Simulation summary

compound  space group  case  method  remark  result
L12 Pt3Ag  Pm-3m  -  LAK  doubtful  density of electronic states g(E) within roughly 0.2 eV on either side of the Fermi level 0.946 states/eV per atom
CuAl2-type Ta2Ni  -  (100) biaxial strain, ε = -1%  HSE06  -  density of electronic states g(E) within roughly 0.2 eV on either side of the Fermi level 0.689 states/eV per atom; strain energy E_s 3.410 meV atom⁻¹; average in-plane stress (tensile positive) -3.692 GPa
Zr2TiNi  P4/mmm  -  r²SCAN+rVV10  -  density of electronic states g(E) within roughly 0.2 eV on either side of the Fermi level 0.995 states/eV per atom; mean Fermi speed 2.858 10⁵ m/s
In2GaTe3  P-3m1  -  r2SCAN  -  density of electronic states g(E) within roughly 0.2 eV on either side of the Fermi level 0.388 states/eV per atom; Drude plasma energy ħω_p averaged over directions 5.165 eV; intraband plasma frequency ω_p (E ∥ ab) 5.180 eV; bulk resistivity × MFP, directional mean 16.44 10⁻¹⁶ Ω m²; (ρλ)_ab 16.06 10⁻¹⁶ Ω m²; ρ × λ parallel to the c axis 17.26 10⁻¹⁶ Ω m²
Sc3NiGa2Al3  P-62m  -  WC  -  density of electronic states g(E) within roughly 0.2 eV on either side of the Fermi level 0.308 states/eV per atom
Sr2Rh  Fm-3m  -  optPBE-vdW  -  density of electronic states g(E) within roughly 0.2 eV on either side of the Fermi level 0.963 states/eV per atom; mean Fermi speed 3.302 10⁵ m/s
Ti2W3C5  Amm2  -  PBEsol  -  density of electronic states g(E) within roughly 0.2 eV on either side of the Fermi level 0.749 states/eV per atom; shear modulus (VRH average) 165.5 GPa; VRH Young's modulus 422.6 GPa; Voigt-Reuss-Hill Poisson ratio ν_VRH 0.277; isotropic aggregate V_P 6.878 km/s; S-wave velocity of the polycrystalline material 3.821 km/s
Ir3Ga  Cmmm  -  r²SCAN+SOC  -  density of electronic states g(E) within roughly 0.2 eV on either side of the Fermi level 0.682 states/eV per atom; mean Fermi speed 4.534 10⁵ m/s
Sc4NO3  Pm-3m  -  HSE06  -  density of electronic states g(E) within roughly 0.2 eV on either side of the Fermi level 0.248 states/eV per atom; shear modulus (VRH average) 139.2 GPa; VRH Young's modulus 339.9 GPa; elastic stiffness coefficient c11 428.6 GPa; elastic stiffness coefficient c12 89.62 GPa; elastic stiffness coefficient c44 122.1 GPa
MgMo2Si2  P4/mbm  -  LDA (VWN)  -  density of electronic states g(E) within roughly 0.2 eV on either side of the Fermi level 0.234 states/eV per atom
HfTaTi2N2  Pm  -  WC  -  density of electronic states g(E) within roughly 0.2 eV on either side of the Fermi level 0.473 states/eV per atom
Sn2Ge5C  Cmm2  -  AM05+SOC  -  density of electronic states g(E) within roughly 0.2 eV on either side of the Fermi level 0.126 states/eV per atom
Au3In  Pm-3m  -  PBEsol  -  density of electronic states g(E) within roughly 0.2 eV on either side of the Fermi level 0.305 states/eV per atom; mean Fermi speed 12.15 10⁵ m/s; Drude plasma energy ħω_p averaged over directions 8.222 eV; bulk resistivity × MFP, directional mean 8.893 10⁻¹⁶ Ω m²
LaNi2P2  I4/mmm  -  r2SCAN  -  density of electronic states g(E) within roughly 0.2 eV on either side of the Fermi level 0.393 states/eV per atom; Drude plasma energy ħω_p averaged over directions 4.043 eV; intraband plasma frequency ω_p (E ∥ ab) 3.867 eV; Drude ħω_p (c-axis component) 4.375 eV; bulk resistivity × MFP, directional mean 15.59 10⁻¹⁶ Ω m²; (ρλ)_ab 17.34 10⁻¹⁶ Ω m²
ordered AlW0.5Mo0.5  P4mm  -  HSE06  -  density of electronic states g(E) within roughly 0.2 eV on either side of the Fermi level 0.311 states/eV per atom; mean Fermi speed 6.418 10⁵ m/s
FrAgF5  C2/m  +1% biaxial strain in the (010) plane  PBEsol  -  density of electronic states g(E) within roughly 0.2 eV on either side of the Fermi level 0.073 states/eV per atom; strain energy E_s 0.391 meV atom⁻¹; average in-plane stress (tensile positive) 0.327 GPa